BeSi₂B₂ in P6₃mc by r2SCAN → shear modulus G 158 GPa, Young's modulus E 353 GPa
Pt₅Ga₃ intermetallic in Cmmm by r2SCAN → shear modulus G 54 GPa, Young's modulus E 149 GPa
LaNiInH2 in Amm2 by r2SCAN → shear modulus G 37 GPa, Young's modulus E 96 GPa
MoIr2 in C2/c by r2SCAN → shear modulus G 204 GPa, Young's modulus E 513 GPa
TlMo(PO₄)₃ in R3̄ by r2SCAN → shear modulus G 28 GPa, Young's modulus E 71 GPa
Ba₄AgPd₂O₆Br₂ in I4/mmm by r2SCAN+rVV10 → shear modulus G 43 GPa, Young's modulus E 106 GPa
Co₂Sn₃ intermetallic in C2/c by r2SCAN → shear modulus G 45 GPa, Young's modulus E 116 GPa
titanium tin molybdenum oxide TiSnMoO₇ in P2₁/c by r2SCAN+rVV10 → shear modulus G 48 GPa, Young's modulus E 123 GPa